Calculations on MoTa₄C₄ [I4/m] with r²SCAN yield a density of 13.46 g/cm³, an energy relative to the most stable decomposition products of -10 meV/atom, a cohesion energy of 8.13 eV/atom and a density of states at the Fermi level of 0.24 per eV per atom.